First-principles data

Compound; Space group; Method; Result
RaSbO2At; Cmcm; r²SCAN+rVV10; "nearest neighbours (Sb–O) 2.11 Å; nearest neighbours (Ra–O) 2.80 Å; nearest neighbours (Ra–At) 3.62 Å"
orthorhombic C₄Nb₆Pt; Cmcm, orthorhombic; DFT (r2SCAN); "nearest neighbours (Nb–C) 2.11 Å; nearest neighbours (Nb–Pt) 2.65 Å"
cubic Al₂NNb₃Ni; Fd-3m, cubic; DFT (r2SCAN); "nearest neighbours (Nb–N) 2.16 Å; nearest neighbours (Ni–Al) 2.49 Å"
tetragonal Co₅FeTi₄; P4/mmm, tetragonal; DFT (r2SCAN); "nearest neighbours (Fe–Co) 2.50 Å; nearest neighbours (Ti–Co) 2.57 Å"
Pt3In4; R-3m; DFT (r2SCAN); "nearest neighbours (Pt–In) 2.69 Å; nearest neighbours (Pt–Pt) 2.77 Å"
RbInZrBr6; P-31c; r²SCAN+rVV10; "nearest neighbours (Zr–Br) 2.64 Å; nearest neighbours (In–Br) 3.22 Å; nearest neighbours (Rb–Br) 3.36 Å"
tetragonal Au₇Ca₂Ga; P-4m2, tetragonal; DFT (r2SCAN); "nearest neighbours (Au–Au) 2.68 Å; nearest neighbours (Au–Ga) 2.77 Å; nearest neighbours (Ca–Au) 3.09 Å"
cubic Hf₄Rh₇Si₆; Im-3m, cubic; DFT (r2SCAN); "nearest neighbours (Rh–Si) 2.46 Å; nearest neighbours (Hf–Rh) 2.83 Å"
trigonal FeGdO₆Te; P-31c, trigonal; r²SCAN+U; "nearest neighbours (Te–O) 1.93 Å; nearest neighbours (Fe–O) 2.02 Å; nearest neighbours (Gd–O) 2.34 Å"
monoclinic Ba₃P₃Sc; P2₁/c, monoclinic; r²SCAN+rVV10; "nearest neighbours (Sc–P) 2.54 Å; nearest neighbours (Ba–P) 3.08 Å"
CsMnPaSe3; Cmcm; r²SCAN+rVV10; "nearest neighbours (Mn–Se) 2.51 Å; nearest neighbours (Pa–Se) 2.85 Å; nearest neighbours (Cs–Se) 3.59 Å"
orthorhombic BaMg₅Pd₂; Immm, orthorhombic; DFT (r2SCAN); "nearest neighbours (Mg–Pd) 2.60 Å; nearest neighbours (Ba–Pd) 3.49 Å"
monoclinic Ca₂O₆PtPu; C2/m, monoclinic; r²SCAN+U; "nearest neighbours (Pu–O) 1.90 Å; nearest neighbours (Pt–O) 2.00 Å; nearest neighbours (Ca–O) 2.27 Å"
monoclinic C₃H₆O₂; P2₁/c, monoclinic; r²SCAN+rVV10; "nearest neighbours (H–O) 1.01 Å; nearest neighbours (C–H) 1.09 Å; nearest neighbours (C–O) 1.23 Å"
orthorhombic CrO₃; Ama2, orthorhombic; r²SCAN+rVV10; nearest neighbours (Cr–O) 1.56 Å
monoclinic ClK₃Te; P2₁/m, monoclinic; r²SCAN+rVV10; "nearest neighbours (K–Cl) 3.04 Å; nearest neighbours (K–Te) 3.40 Å"
orthorhombic Mg₅Zn; Amm2, orthorhombic; DFT (r2SCAN); "nearest neighbours (Mg–Zn) 2.97 Å; nearest neighbours (Mg–Mg) 2.99 Å"
monoclinic La₆S₂SbTe₃; C2/m, monoclinic; r²SCAN+rVV10; "nearest neighbours (La–S) 2.97 Å; nearest neighbours (La–Sb) 3.12 Å; nearest neighbours (La–Te) 3.19 Å"
triclinic Mn₇Zr₅; P-1, triclinic; DFT (r2SCAN); "nearest neighbours (Mn–Mn) 2.51 Å; nearest neighbours (Zr–Mn) 2.71 Å; nearest neighbours (Zr–Zr) 3.07 Å"
tetragonal AgCu₂Y₃; P4/mmm, tetragonal; DFT (r2SCAN); "nearest neighbours (Y–Cu) 3.00 Å; nearest neighbours (Y–Ag) 3.12 Å"
monoclinic Br₆Cu₂K₂Pb; C2/m, monoclinic; r²SCAN+rVV10; "nearest neighbours (Cu–Br) 2.35 Å; nearest neighbours (Pb–Br) 3.00 Å; nearest neighbours (K–Br) 3.23 Å"
Ni2InP; Pmmn; DFT (r2SCAN); "nearest neighbours (Ni–P) 2.20 Å; nearest neighbours (Ni–In) 2.70 Å"
GaH4Br; P1; r²SCAN+rVV10; "nearest neighbours (H–H) 0.74 Å; nearest neighbours (Ga–Br) 2.76 Å"
RbGeSbTe3; P21/m; r²SCAN+rVV10; "nearest neighbours (Ge–Te) 2.68 Å; nearest neighbours (Sb–Te) 2.97 Å; nearest neighbours (Rb–Ge) 3.64 Å"
tetragonal Al₄Rh₅Zr; P4/mmm, tetragonal; DFT (r2SCAN); "nearest neighbours (Rh–Al) 2.55 Å; nearest neighbours (Zr–Rh) 2.88 Å"
orthorhombic PdSSi; Pca2₁, orthorhombic; DFT (r2SCAN); "nearest neighbours (Si–S) 2.18 Å; nearest neighbours (Pd–Si) 2.38 Å"
monoclinic C₁₆H₁₂O₂S₂; P2₁/c, monoclinic; r²SCAN+rVV10; "nearest neighbours (C–H) 1.08 Å; nearest neighbours (C–O) 1.36 Å; nearest neighbours (C–C) 1.38 Å; nearest neighbours (C–S) 1.73 Å"
orthorhombic GaN₃OSr₄; Pbca, orthorhombic; DFT (r2SCAN); "nearest neighbours (Ga–N) 1.87 Å; nearest neighbours (Sr–N) 2.49 Å; nearest neighbours (Sr–O) 2.58 Å"
monoclinic DyKO₁₂P₄; C2/c, monoclinic; DFT (r2SCAN); "nearest neighbours (P–O) 1.48 Å; nearest neighbours (Dy–O) 2.32 Å; nearest neighbours (K–O) 2.73 Å"
InGaHfCl6; P312; r²SCAN+rVV10; "nearest neighbours (Hf–Cl) 2.46 Å; nearest neighbours (Ga–Cl) 2.93 Å; nearest neighbours (In–Cl) 3.13 Å"
trigonal CdCl₆InRb; P312, trigonal; r²SCAN+rVV10; "nearest neighbours (In–Cl) 2.53 Å; nearest neighbours (Cd–Cl) 2.63 Å; nearest neighbours (Rb–Cl) 3.23 Å"
cubic PtRhSi; F-43m, cubic; DFT (r2SCAN); "nearest neighbours (Pt–Si) 2.43 Å; nearest neighbours (Rh–Si) 2.43 Å"